r2SCAN meta-GGA run on Mo19Si5B16 in Pmm2 finished: theoretical density = 8.13 g/cm3, E_hull (compound itself excluded from the hull) = 29 meV per atom, cohesive energy = 6.22 eV/atom, density of states at the Fermi energy = 0.32 per eV per atom
r²SCAN+rVV10 run on CH3NH3TlGe2Cl6 in P1 finished: theoretical density = 3.05 g/cm3, E_hull (compound itself excluded from the hull) = 35 meV per atom, cohesive energy = 3.39 eV/atom
r2SCAN meta-GGA run on lithium tantalum tungsten sulfide (LiTaW3S8) in P63/mmc finished: theoretical density = 6.91 g/cm3, E_hull (compound itself excluded from the hull) = -7 meV per atom, cohesive energy = 5.47 eV/atom
r²SCAN+rVV10 run on W2TeSe3 in Pm finished: theoretical density = 9.03 g/cm3, E_hull (compound itself excluded from the hull) = 34 meV per atom, cohesive energy = 5.00 eV/atom, density of states at the Fermi energy = 0.12 per eV per atom
r2SCAN meta-GGA run on ZrVZn4 intermetallic in P4/mmm finished: theoretical density = 7.24 g/cm3, E_hull (compound itself excluded from the hull) = 134 meV per atom, cohesive energy = 2.84 eV/atom, density of states at the Fermi energy = 0.44 per eV per atom
HSEsol run on Ag16In16PSe15S15At in P1 finished: theoretical density = 5.52 g/cm3, E_hull (compound itself excluded from the hull) = 18 meV per atom
r2SCAN meta-GGA run on NiPtGeSi in Pmn21 finished: theoretical density = 10.30 g/cm3, E_hull (compound itself excluded from the hull) = 30 meV per atom, cohesive energy = 5.19 eV/atom, density of states at the Fermi energy = 0.30 per eV per atom
r2SCAN meta-GGA run on MgPdTeO6 in P321 finished: theoretical density = 5.97 g/cm3, E_hull (compound itself excluded from the hull) = -14 meV per atom, cohesive energy = 4.14 eV/atom